First-principles data

rev-vdW-DF2 predicts that an atomically thin sheet of CaC₁₂ [P6/mmm] (1 monolayer) has an electron work function of 3.8 eV.
DFT-HSE06 gives Au₂SnBi(112̄0) surface [P6̄m2] (6.7 Å thick) an electron work function of 4.5 eV.
DFT-PBEsol gives a slab cut parallel to the (100) plane of SrMgAg (thickness ≈ 9 Å, indices referred to the ordered cell) an electron work function of 3.0 eV.
DFT-HSE06 predicts that Rh₅CuAl₄(110) surface [P4/mmm] (8.4 Å thick) has an electron work function of 4.7 eV.
DFT (LDA) gives the Br_Se defect (next to 3 Ta) in a sheet of VTaCSe₂ (12.5% Br substitution) (remark: doubtful) an electron work function of 4.7 eV.
DFT-r2SCAN predicts that a (100) film of FePt2Ni (about 9 Å thick, with Ru for the outermost Fe) (remark: doubtful) has an electron work function of 5.1 eV.
DFT (LDA) predicts that BaCaLa(100) surface [P4/nmm] (9.8 Å thick) has an electron work function of 2.7 eV.
DFT-PBEsol gives YZnRhGe₂(100) surface [I4̄m2] (6.0 Å thick) an electron work function of 4.3 eV.
DFT-PBEsol predicts that Sc₂CrC₂(001) surface [C2/m] (16.5 Å thick) has an electron work function of 3.4 eV.
DFT-HSE06 gives a vanadium-on-Ta substitution in a sheet of Ta₂CS₂ (substituted fraction x = 1/14) (remark: doubtful) an electron work function of 5.6 eV.
SCAN+rVV10 gives TiMoSn(110) surface [I4/mmm] (4.4 Å thick) an electron work function of 4.3 eV.
DFT-r2SCAN gives La₂Ir₂Ni(100) surface [Immm] (6.4 Å thick) an electron work function of 2.9 eV.
DFT-HSE06 predicts that Zr₂Ni₄ZnAl(101̄0) surface [P3̄m1] (3.5 Å thick) has an electron work function of 3.6 eV.
DFT-HSE06 gives a slab cut parallel to the (100) plane of Ag₂Sn (roughly 7 Å in thickness, outermost Sn sites occupied by In) (remark: doubtful) an electron work function of 3.9 eV.
DFT (LDA) predicts that UCuSb₂(101) surface [P4/nmm] (7.8 Å thick) has an electron work function of 4.5 eV.
DFT-PBEsol gives the (110) surface of SrRhAuGa2 [P4/nmm] (8.7 Å film) an electron work function of 3.8 eV.